gas-phase Cl-loss channel [SF2Cl]⁺ → [SF2]⁺ + Cl by ωB97M-V//ωB97X-D3(BJ) (remark: not checked against measurements) → reaction energy for dissociation at 0 K 3.00 eV
HfZrO4 [Pc], F on O's site next to N on O's site, polar orthorhombic phase, Hf and Zr in alternate (001) planes, charge 0, on the O site with 2 Zr at 2.04 to 2.16 Å and 1 Hf at 2.13 Å and the O site with 2 Hf at 2.12 to 2.24 Å and 2 Zr at 2.15 to 2.26 Å, atom: Hf with 5 O at 2.07 to 2.18 Å, 1 N at 2.17 Å and 1 F at 2.26 Å, 2.2 Å from the defect by HSE06 ΔSCF on r2SCAN geometries (remark: such values missed their lab check, which had only other elements; the frozen core may make Hf's shifts 10 to 20% too large) → E_B(Hf 4f) − E_B(Hf 4f, perfect crystal) -0.17 eV
Hf0.5Zr0.5O2 (polar orthorhombic, No. 29) doped with La and W on 12.5% and 6.25% of the cation sites respectively, stress-free, one Hf13Zr13La4W2O64 SQS, monodomain, 1 = long axis, 3 = polarization direction with fluorite as the nonpolar reference by r2SCAN+rVV10 (remark: not checked against measurements) → C44 71 GPa, C55 60 GPa, C66 94 GPa
an extra Ba atom in organosilicate glass (SiCOH) with CH2 as a quarter of its bridges, charge 0, mean over cells' lowest sites by r2SCAN meta-GGA (remark: this method missed its lab check; the glass is a bond-switching model) → NN distance around Ba 2.48 angstrom
[Cr(NH3)4(H2O)2]³⁺(aq) ⇌ [Cr(NH3)4(OH)(H2O)]²⁺(aq) + H⁺(aq) by PBE0-D3(BJ)/SMD//B3LYP-D4 with no outer waters and a literature proton hydration energy (remark: the same calculation in ωB97M-V/SMD missed its lab check; the method's mean absolute error on like measurements is 4.1 log units) → pK_a at 25 °C 1.7
BiReO4 [#63], at the r2SCAN equilibrium geometry, lattice constants ordered a < c < b by r2SCAN meta-GGA → average carrier speed at the Fermi level 6.60 ×10⁵ m/s
Al(NMe2)3 adsorbed on amorphous SiO2 with 4.1 OH per nm², coverage 0.69 per nm², reacted: AlC6H20N3 (with H2 from the surface, on O) by HSE06-D3//r2SCAN+rVV10 (remark: the same calculation in r2SCAN+rVV10 missed its lab check; one small patch, and a learned potential made the glass; counts from the monomer, though the vapour can be largely dimers; the surface is metastable, as it has a lower form; other products may be lower) → reactive adsorption energy E_ads vs. gas-phase adsorbate (more negative = stronger binding) -3.67 eV
a-Si3N4 with 4.3 NH2/nm² and 4.3 NH/nm², reaction NH2* + phenol → OPh* + NH3, in-plane cell area 1.16 nm² by r2SCAN+rVV10 (remark: its edge-sharing tetrahedra may be unusually reactive; one patch of a glass that a learned potential made; the slab has a lower form) → length of the Si-O bond created by the reaction, measured in the product 1.66 angstrom
the gas-phase dissociation Fe(CO)3(NH3) → Fe(CO)3 + NH3 by r2SCAN-D4//ωB97X-D3(BJ) (remark: not checked against measurements) → BDE(0 K) 1.34 eV
amorphous InGaZnO4, 13 non-hydroxyl O atoms (those within 4 Å of the defect) at interstitial H (charge +1; as a hydroxyl; nearest metals Ga at 2.4 Å, Ga at 2.5 Å, Zn at 2.7 Å, Ga at 3.0 Å and Ga at 3.1 Å) by r2SCAN meta-GGA (remark: not checked against measurements; a learned potential made the glass; without the cell's charged background, about 0.2 eV higher per unit of positive charge) → initial-state ⟨E_B(defect) − E_B(no defect)⟩ for the O 1s level of the same atoms 0.05 eV
gaseous Pd(CO)2, name: dicarbonylpalladium by binary-encounter-Bethe (BEB) theory on Hartree-Fock orbitals with an ωB97M-V threshold (remark: not checked against measurements; Hartree-Fock's electronic state may differ from DFT's) → total electron ionization cross section at 10 eV 0.208 Å², total electron ionization cross section at 12 eV 0.660 Å², total electron ionization cross section at 15 eV 1.68 Å², total electron ionization cross section at 20 eV 3.40 Å², total electron ionization cross section at 30 eV 6.58 Å², total electron ionization cross section at 50 eV 9.55 Å²
bare Cu(111) slab, reaction SiMe(NMe2)3 → C7H20N3Si* + H* (by C-H scission; SiMe(NMe2)3 = tris(dimethylamino)(methyl)silane), surface cell area 0.88 nm², p = 10 Pa by transition-state theory on optB88-vdW//r2SCAN+rVV10 (remark: r2SCAN+rVV10 missed its lab check on sticking probabilities; assumes that the H is carried off) → log10 of the net rate per site in s⁻¹ at 150 °C, ignoring competing reactions -0.9, log10 of the net rate per site in s⁻¹ at 250 °C, ignoring competing reactions -1.1, log10 of the net rate per site in s⁻¹ at 350 °C, ignoring competing reactions -1.2, log10 of the net rate per site in s⁻¹ at 450 °C, ignoring competing reactions -1.2
a-In–Ga–Zn–O with cation ratio In:Ga:Zn = 1:3:6, O atom (neighbours Zn at 1.86 Å (which has 3 O), Zn at 1.90 Å (4 O), Zn at 1.94 Å (4 O); 2.72 Å from the defect) at an O vacancy holding one H (charge -1; as H on metal; the missing O was bonded to 1 In, 1 Ga and 1 Zn; nearest metals Ga at 2.1 Å, Zn at 2.3 Å, Zn at 3.1 Å, In at 3.4 Å and Zn at 3.5 Å) by HSE06 ΔSCF on r2SCAN geometries (remark: not checked against measurements; a learned potential made the glass; it may ionize in a larger cell; metals trap two of the electrons, and in HSE06 such forms are almost never as stable as charge +1; without the cell's charged background, about 0.2 eV higher per unit of positive charge) → XPS chemical shift ΔE_b of the O 1s level relative to its mean in the defect-free film -0.20 eV
Cl-transfer step from adsorbed SiCl(CH3)3 to the Ni(111) surface, SiCl(CH3)3* → Si(CH3)3* + Cl* by rev-vdW-DF2 (remark: not checked against measurements) → reaction energy at infinite separation of the adsorbed species -0.74 eV
Si-C bond scission in Si(OSiH3)3-CH3 (low-k SiCOH cluster model) by aqueous F⁻ in the presence of NH4⁺, 3 additional explicit water molecules, 1 M preassociated etchant, direct pathway without adduct formation by B3LYP-D4/C-PCM (remark: this method missed its lab check) → Gibbs free energy at 25 °C of the upper point relative to the lower point (points taken from the ωB97M-V barrier) 209.3 kJ/mol
H2* → 2 H* on acac-precovered Ru(0001) (1.9 acac/nm²), 1.59 nm² cell, acac: acetylacetonate by RPBE//rev-vdW-DF2 → reverse activation barrier from the separately adsorbed products 0.64 eV, apparent activation energy relative to the gas-phase reactant -0.06 eV